{"compound": "(100) Ca3AlN3 surface", "space_group": "P21/c, no. 14", "method": "r2SCAN+rVV10", "IP [eV]": 2.33}